Computed values

copper (#225), Pd impurity on the (111) surface, Pd dopant occupying a surface Cu lattice site in the middle of the terrace, one dopant per 7.6 Å step length, non-reconstructed (332) vicinal slab, 11.7 Å terraces, close-packed B-step with a triangular microfacet by GGA-PBEsol -> height above the unrelaxed terrace 0.04 Å, shortest Pd-Cu distance 2.55 Å